{"compound": "hexagonal LuTe", "space_group": "P-6m2, No. 187", "method": "r²SCAN", "bulk modulus B [GPa]": 68}
{"compound": "monoclinic Ag2CaCl4", "space_group": "C2/m, No. 12", "method": "r2SCAN+D3(BJ)", "theoretical direct gap E_g,dir [eV]": 2.933}
{"compound": "tetragonal V2Ru3Cu", "space_group": "P4/mmm, No. 123", "method": "r²SCAN", "crystal density [g/cm^3]": 9.895, "average nearest-neighbor distance ⟨d_NN⟩ [Å]": 2.535, "lattice constant a [Å]": 3.010, "c [Å]": 8.680, "⟨d⟩ from the Cu site to its 14 NNs [Å]": 2.737}
{"compound": "tetragonal Hf2CO", "space_group": "P4/nmm, No. 129", "system": "cell parameters taken from Hf2CN", "method": "HSE06", "density of states within about 0.2 eV of the Fermi energy [states/eV per atom]": 0.275}
{"compound": "tetragonal Sc3AuIn2", "space_group": "P4/mmm, No. 123", "method": "HSE06", "remark": "doubtful: it relaxed to a cell whose proportions differ from the given one's by over 8%", "theoretical VBM–CBM gap [eV]": 0.00}
{"compound": "orthorhombic VAl", "space_group": "Cmmm, No. 65", "method": "WC", "density of states within about 0.2 eV of the Fermi energy [states/eV per atom]": 0.608, "Fermi-surface average of v_F [10⁵ m/s]": 3.649}
{"compound": "Ti2MoNi", "space_group": "P4/mmm", "method": "SevenNet-0 (machine-learned potential)", "elastic constant C44 [GPa]": 1.21, "ν_H": 0.476, "polycrystalline P-wave velocity [km s⁻¹]": 5.332, "shear sound speed (polycrystalline) [km s⁻¹]": 1.143, "θ_D^el [K]": 158.1}
{"compound": "orthorhombic InGaSe3", "space_group": "Cmc21, No. 36", "method": "PET-OMat-S+D3(BJ) (machine-learned potential)", "volume per atom [Å3/atom]": 25.6}
{"compound": "tetragonal Cu2AuIn", "space_group": "P4/mmm, No. 123", "method": "MACE-MPA-0 (machine-learned potential)", "volume per atom [Å3/atom]": 15.9}
{"compound": "rhombohedral In3GaSe2S2", "space_group": "R3m, No. 160", "method": "rev-vdW-DF2", "m_h* (harmonic average over directions) [m_e]": 0.185}
{"compound": "trigonal BeCd2Zn3Te6", "space_group": "P3m1, No. 156", "method": "PBEsol", "remark": "doubtful", "average ε_∞": 8.829, "isotropically averaged refractive index n(λ → ∞)": 2.971}
{"compound": "rhombohedral RbLi2SbBr6", "space_group": "R-3, No. 148", "method": "PBEsol", "elastic constant C33 [GPa]": 18.63, "elastic constant C44 [GPa]": 4.33, "ν_H": 0.278, "polycrystalline P-wave velocity [km s⁻¹]": 2.484, "shear sound speed (polycrystalline) [km s⁻¹]": 1.377, "θ_D^el [K]": 141.8}